First-principles data

formula & symmetry & functional & remark & result \\
\hline
orthorhombic PdFePtNi & Pmmm & PBEsol & - & total magnetic moment per atom 1.2 μ_B/atom \\
hexagonal Ta$_3$CN$_2$ & P$\bar{6}$m2 & PBE & doubtful: it includes the strain energy of another functional's geometry & E$_f$ -0.9 eV atom⁻¹ \\